DFT results

Q: What does RPBE give for an O vacancy adjacent to the Ge(001)/GeO₂ interface in model 2 (1.5 Å into the Ge from interface 1, total charge 0, reaction: Ge-Ge + H2O → Ge-OH + H-Ge) (remark: one path at one site in one model; not checked against measurements)?
A: The forward barrier is 2.20 eV.

Q: What does DFT (r2SCAN) give for an interface-adjacent O vacancy for o-Hf₀.₅Zr₀.₅O₂(100) on a-Al₂O₃ (2.1 Å into the orthorhombic Hf0.5Zr0.5O2 from interface 1, total charge +1, reaction: H in the O vacancy → the vacancy + H on a nearby anion) (remark: one path at one site in one model; not checked against measurements)?
A: The forward barrier is 3.05 eV.

Task: estimate the HISS result for near-interface V_N, Si₃N₄ on the polar faces of Al₀.₂₅Ga₀.₇₅N (5.8 Å into the Al0.25Ga0.75N from interface 2, the N face, (000-1), of Al0.25Ga0.75N against Si3N4, total charge +2, reaction: H in the N vacancy → the vacancy + H on a nearby anion) (remark: one path at one site in one model; not checked against measurements).
Answer: forward barrier 2.51 eV

Q: What does hybrid DFT (HSE06) give for a Si dangling bond backed by two Si and one Ge near the SiO₂/Si₀.₇₅Ge₀.₂₅(110) interface, with the Si₀.₇₅Ge₀.₂₅ strained to Si (0.8 Å into the Si0.75Ge0.25 from interface 2, total charge +1, reaction: Si-H + H on an anion → bare Si + H2) (remark: one path at one site in one model; the H2 is bound to the site; the reactants have a lower arrangement; this method missed its lab check)?
A: The forward barrier is 0.54 eV and the reaction energy (final less initial state) is 0.34 eV.

Q: What does LC-ωPBE give for a N3≡Ga• dangling bond near the SiO₂/GaN polar-face interfaces (0.7 Å into the GaN from interface 1, the Ga face, (0001), of GaN against SiO2, total charge 0, reaction: Ga• + HCl → Ga-Cl + H) (remark: one path at one site in one model; the released atom ends up bonded, not free; an end point may not be fully relaxed; more than one step, with one saddle converged; the path dips below its start; not checked against measurements)?
A: The forward barrier is 1.03 eV.

Q: What does r²SCAN+rVV10 give for an O dangling bond (backed by two Hf) near the interface of amorphous HfO2 on monolayer WSe2 (1.5 Å into the amorphous HfO2 from interface 1, total charge 0, reaction: O-H + H′2 → O-H′ + HH′) (remark: one path at one site in one model; HSE06 and r2SCAN have different tops; not checked against measurements)?
A: The forward barrier is 3.71 eV and the reverse barrier is 3.64 eV.

Q: What does HISS give for a regular As-As bond near the interface of Al2O3 on As-terminated In0.5Ga0.5As(001) (1.2 Å into the In0.5Ga0.5As from interface 2, the lower As-terminated (001) face of In0.5Ga0.5As against Al2O3, total charge 0, reaction: among the atoms of As-As + HF, a step that breaks As-H, As-As and Al-F and forms As-As, As-H, Al-O, Al-F, O-Al and Al-F) (remark: one path at one site in one model; a more direct path may be much lower; not checked against measurements)?
A: The forward barrier is 1.24 eV and the reverse barrier is 2.21 eV.

Q: What does HISS give for a regular Hf-O bond near the interface of crystalline monoclinic HfO₂(001) on amorphous SiO₂ (0.1 Å into the monoclinic HfO2 from interface 2, total charge 0, reaction: among the atoms of Hf-O + H2, a step that breaks Si-O and H-H and forms Si-H, Si-O and O-H) (remark: one path at one site in one model; a more direct path may be much lower; not checked against measurements)?
A: The forward barrier is 2.28 eV and the reverse barrier is 0.94 eV.

Q: What does DFT (r2SCAN) give for a regular Si-O bond in the interfacial region of orthorhombic Hf₀.₅Zr₀.₅O₂(100) on amorphous SiO₂ (0.6 Å into the amorphous SiO2 from interface 1, total charge 0, reaction: among the atoms of Si-O + NH3, a step that breaks Hf-O, Hf-O and N-H and forms Hf-O and O-H) (remark: one path at one site in one model; a more direct path may be much lower; not checked against measurements)?
A: The forward barrier is 2.72 eV and the reverse barrier is 0.24 eV.

Q: What does HISS give for DB_As (back bonds to two Ga) near the interface between Al₂O₃ and (001)-oriented GaAs with As termination (0.7 Å into the GaAs from interface 1, the upper As-terminated (001) face of GaAs against Al2O3, total charge 0, reaction: As-H → H in one of that atom's back bonds) (remark: one path at one site in one model; the bonds that change differ from those named; not checked against measurements)?
A: The forward barrier is 1.71 eV.

Task: estimate the HISS result for an O vacancy near the interface of amorphous Al2O3 on amorphous SiO2 (2.1 Å into the amorphous Al2O3 from interface 1, total charge +2, reaction: H in the O vacancy + H on a nearby anion → the vacancy + H2) (remark: one path at one site in one model; an end point may not be fully relaxed; may include a change elsewhere in the stack; the path dips below its start; the reactants have a lower arrangement; not checked against measurements).
Answer: forward barrier 1.03 eV and reaction energy (final less initial state) -0.10 eV

Task: estimate the HISS result for an S vacancy near the interface of amorphous HfO2 on monolayer WS2 (1.5 Å into the monolayer WS2 from interface 2, total charge +1, reaction: H in the S vacancy → the vacancy + H on a nearby anion) (remark: one path at one site in one model; not checked against measurements).
Answer: forward barrier 1.96 eV

Q: What does r²SCAN+rVV10 give for a normal Al-O bond in the near-interface region of Al₂O₃ on In-terminated InAs(001) (2.4 Å into the amorphous Al2O3 from interface 1, the upper cation-terminated (001) face of InAs against Al2O3, total charge 0, reaction: among the atoms of Al-O + H2, a step that breaks O-Al, O-Al, Al-O, Al-O, Al-O, Al-O and H-H and forms In-H, Al-O, Al-O, O-Al and O-H) (remark: one path at one site in one model; a more direct path may be much lower; HSE06 and r2SCAN have different tops; not checked against measurements)?
A: The forward barrier is 1.04 eV and the reverse barrier is 0.89 eV.

Q: What does hybrid DFT (HSE06) give for near-interface O vacancy in HfO₂/Si(001) (2.7 Å into the amorphous HfO2 from interface 1, the upper (001) face of Si against HfO2, total charge 0, reaction: the O vacancy + H2 → 2 H on its cations) (remark: one path at one site in one model; the start was held apart, and is no minimum; the H2 is bound to the site; a doubtful saddle; no saddle lies above both ends; not checked against measurements)?
A: The forward barrier is 0.00 eV.

Q: What does HISS give for a Ge dangling bond with two Ge and one Si back-bond near the SiO₂/Si₀.₂₅Ge₀.₇₅(001) interface, the Si₀.₂₅Ge₀.₇₅ relaxed (0.5 Å into the Si0.25Ge0.75 from interface 2, total charge 0, reaction: Ge-H → bare Ge + H in a nearby bond) (remark: one path at one site in one model; more than one step, with one saddle converged; the same calculation in HSE06 missed its lab check)?
A: The forward barrier is 2.39 eV and the reverse barrier is 0.82 eV.

Q: What does HISS give for a regular O atom near the interface of nitrided SiO2 on the polar faces of 4H-SiC (1.0 Å into the amorphous SiO2 from interface 1, the Si face, (0001), of 4H-SiC against nitrided SiO2, total charge +1, reaction: H in a bond of the channel → H on the interface's O) (remark: one path at one site in one model; not checked against measurements)?
A: The forward barrier is 0.81 eV, the reverse barrier is 1.67 eV and the reaction energy (final less initial state) is -0.86 eV.

Task: estimate the DFT (r2SCAN) result for near-interface V_O, SiO₂ on the polar faces of Al₀.₂₅Ga₀.₇₅N (1.0 Å into the amorphous SiO2 from interface 1, the metal face, (0001), of Al0.25Ga0.75N against SiO2, total charge +2, reaction: H in the O vacancy + H on a nearby anion → the vacancy + H2) (remark: one path at one site in one model; the H2 is bound to the site; not checked against measurements).
Answer: forward barrier 0.81 eV, reverse barrier 0.04 eV and reaction energy (final less initial state) 0.77 eV

Q: What does r²SCAN+rVV10 give for a Si•(O₂Si) dangling bond near the Si(001)/SiO₂ boundary in interface model 2 (0.9 Å into the amorphous SiO2 from interface 1, total charge 0, reaction: Si-F + H2O → Si-OH + HF) (remark: one path at one site in one model; not checked against measurements)?
A: The forward barrier is 1.29 eV.

Task: estimate the HISS result for a dangling bond of Ge3≡Ge• type near the Ge(001)/HfO₂ interface (0.7 Å into the Ge from interface 2, the lower (001) face of Ge against HfO2, total charge +1, reaction: Ge-H → bare Ge + H in a nearby bond) (remark: one path at one site in one model; an end point may not be fully relaxed; a carrier stays in the bands, so the reacting atoms have another charge; not checked against measurements).
Answer: forward barrier 1.91 eV

Task: estimate the HISS result for an O vacancy near the interface of amorphous Al2O3 on ZnO(11-20) (5.3 Å into the amorphous Al2O3 from interface 1, total charge +2, reaction: H in the O vacancy + H on a nearby anion → the vacancy + H2) (remark: one path at one site in one model; the reactants have a lower arrangement; not checked against measurements).
Answer: forward barrier 0.30 eV and reaction energy (final less initial state) -0.68 eV

Q: What does RPBE give for a vacant oxygen site near the boundary between amorphous SiO₂ and the (-201) face of β-phase Ga₂O₃ (5.1 Å into the amorphous SiO2 from interface 1, total charge 0, reaction: Si-Si + HF → Si-F + H-Si) (remark: one path at one site in one model; an end point may not be fully relaxed; not checked against measurements)?
A: The forward barrier is 1.07 eV, the reverse barrier is 2.57 eV and the reaction energy (final less initial state) is -1.50 eV.

Q: What does RPBE give for a Si dangling bond (backed by one Ge, one O and one Si) near the interface of HfO2/SiO2 on Si0.5Ge0.5(001) strained to Si (0.4 Å into the Si0.5Ge0.5 from interface 4, the lower (001) face of Si0.5Ge0.5 against SiO2, total charge 0, reaction: Si-H + H2O → Si-OH + H2) (remark: one path at one site in one model; not checked against measurements)?
A: The forward barrier is 2.23 eV.

Q: What does HISS give for a gallium dangling bond back-bonded to three nitrogen atoms near the interface of Al₂SiO₅ with the (0001) surface of GaN (0.9 Å into the GaN from interface 1, the Ga face, (0001), of GaN against Al2SiO5, total charge 0, reaction: Ga-H + H′2 → Ga-H′ + HH′) (remark: one path at one site in one model; not checked against measurements)?
A: The forward barrier is 1.06 eV, the reverse barrier is 0.80 eV and the reaction energy (final less initial state) is 0.26 eV.

Task: estimate the DFT (r2SCAN) result for trivalent Si center back-bonded to two Si atoms and one O atom near the Si(001)/HfSiO₄ interface (0.6 Å into the Si from interface 2, the lower (001) face of Si against HfSiO4, total charge 0, reaction: Si-F + H2O → Si-OH + HF) (remark: one path at one site in one model; not checked against measurements).
Answer: forward barrier 1.95 eV, reverse barrier 1.03 eV and reaction energy (final less initial state) 0.92 eV